Simulation summary

PBEsol gives LaYOs4 (F-43m) an average DOS within approximately ±0.4 eV of the Fermi level of 1.105 states/eV per atom.